Compound, System, Functional, Remark, Result
Cl on O's site in a stack of monoclinic HfO2(001) between TaN(001) electrodes, "2.2 Å from the electrode's outer plane at interface 1, at a site bonded to 2 Hf + 1 Ta, 7.5×10¹³ per cm²", HSE06, one site in one model; not checked against measurements, "defect formation energy at the electrode Fermi level, referenced to Cl2 and O2 molecules 4.58 eV"
substitutional Al at the N site in an amorphous SiO2 stack between TiN(001) electrodes with 1.7 extra O/nm², "2.0 Å from the outermost electrode plane at interface 1, site bonded to 5 Ti, 8.6×10¹³ cm⁻²", PBEsol, one site in one model; the defect moves or rebonds away from this site; not checked against measurements, formation energy at the electrode's Fermi level (against fcc Al and N2 molecules) 2.25 eV